First-principles data

Ba$_3$Hg$_3$As$_2$P (P$\bar{6}$) by PBEsol+D3(BJ) → density of states within about 0.2 eV of the Fermi level 0.424 states/eV per atom
TaNb3N4 (P-6m2) by SCAN (remark: doubtful) → density of states within about 0.2 eV of the Fermi level 0.068 states/eV per atom
CaMn$_2$PAs (P3m1), under an applied pressure of 2 GPa by PBEsol → density of states within about 0.2 eV of the Fermi level 0.627 states/eV per atom, largest spin moment on one atom 2.889 μB
RuNiCu (Fmm2) by AM05 → density of states within about 0.2 eV of the Fermi level 1.458 states/eV per atom, mean Fermi velocity 2.549 10⁵ m/s
FeMnSSe (R3m), +1.2% biaxial strain in the (10-10) plane by PBEsol (remark: doubtful) → density of states within about 0.2 eV of the Fermi level 0.481 states/eV per atom, spin polarisation near the Fermi level 50.74 %
Pb$_3$Ge$_2$Si (P3m1), under an applied pressure of 1.5 GPa by LDA → density of states within about 0.2 eV of the Fermi level 0.076 states/eV per atom
ordered W$_{0.5}$Mo$_{0.5}$N (P$\bar{3}$m1), +3.6% (0001) biaxial strain, out-of-plane dimension fixed by PBEsol → density of states within about 0.2 eV of the Fermi level 0.469 states/eV per atom, mean Fermi velocity 6.869 10⁵ m/s, energy relative to the unstrained cell 61.47 meV/atom, mean in-plane stress, positive in tension 26.26 GPa
WPt$_3$ (I4/mmm), -2.25% (001) biaxial strain by RPBE → density of states within about 0.2 eV of the Fermi level 0.602 states/eV per atom, mean Fermi velocity 4.947 10⁵ m/s, energy relative to the unstrained cell 17.97 meV/atom, mean in-plane stress, positive in tension -9.096 GPa
Na$_2$CoRuO$_4$ (C2/m), +2.4% (100) biaxial strain by PBE → density of states within about 0.2 eV of the Fermi level 0.656 states/eV per atom, spin polarisation near the Fermi level -76.17 %, largest spin moment on one atom 2.561 μB, energy relative to the unstrained cell 8.473 meV/atom, mean in-plane stress, positive in tension 4.686 GPa
W$_2$Co (Fmmm) by optB86b-vdW → density of states within about 0.2 eV of the Fermi level 0.568 states/eV per atom, mean Fermi velocity 4.662 10⁵ m/s
TiTaNbRu$_3$ (Amm2) by r2SCAN → density of states within about 0.2 eV of the Fermi level 0.717 states/eV per atom
ZrTiWSi$_6$ (P2), -1.5% (001) biaxial strain by rev-vdW-DF2 → density of states within about 0.2 eV of the Fermi level 0.244 states/eV per atom
zirconium disilicide (Cmcm) by WC → density of states within about 0.2 eV of the Fermi level 0.257 states/eV per atom
PbGe (R3m) by PBE → density of states within about 0.2 eV of the Fermi level 0.251 states/eV per atom
Ag$_5$CuSn$_2$ (Pm), uniaxial [001] strain of -2.4% by PBE → density of states within about 0.2 eV of the Fermi level 0.283 states/eV per atom, energy relative to the unstrained cell 2.645 meV/atom, uniaxial stress, positive in tension -1.978 GPa
B19 WIr (Pmma) by r2SCAN (remark: doubtful: the k-mesh, or the interpolation on it, may be too coarse) → density of states within about 0.2 eV of the Fermi level 0.584 states/eV per atom, mean Fermi velocity 5.699 10⁵ m/s
B2 nickel monoaluminide (Pm$\bar{3}$m) by r2SCAN → density of states within about 0.2 eV of the Fermi level 0.412 states/eV per atom, mean Fermi velocity 7.312 10⁵ m/s
InGa$_2$N$_2$Sb (Imm2), +2% (001) biaxial strain by r²SCAN+D4 → density of states within about 0.2 eV of the Fermi level 0.189 states/eV per atom
ZrTa$_3$WC$_5$ (Cm), +1.5% (010) biaxial strain, out-of-plane dimension fixed by PBEsol → density of states within about 0.2 eV of the Fermi level 0.324 states/eV per atom, energy relative to the unstrained cell 11.42 meV/atom, mean in-plane stress, positive in tension 10.69 GPa
Pt$_4$BC (I4/mmm) by PBEsol → density of states within about 0.2 eV of the Fermi level 0.312 states/eV per atom
MnCu$_5$ (P2/m) by PBEsol → density of states within about 0.2 eV of the Fermi level 0.469 states/eV per atom, spin polarisation near the Fermi level -34.88 %, largest spin moment on one atom 3.335 μB
hcp lithium metal (P6$_3$/mmc) by SCAN → density of states within about 0.2 eV of the Fermi level 0.456 states/eV per atom, mean Fermi velocity 8.407 10⁵ m/s
Fe$_3$Co$_2$Ni (P4/mmm), [100], [001] shear strain component = +5.4% by SCAN → density of states within about 0.2 eV of the Fermi level 0.851 states/eV per atom, spin polarisation near the Fermi level -67.44 %, largest spin moment on one atom 3.044 μB
SrRuO3 (I4/mcm) by PBE → density of states within about 0.2 eV of the Fermi level 0.437 states/eV per atom, spin polarisation near the Fermi level -36.01 %, largest spin moment on one atom 1.316 μB [observed: SrRuO3 (perovskite, Pnma): ordered moment 1.4 μB (for Ru, neutron diffraction)]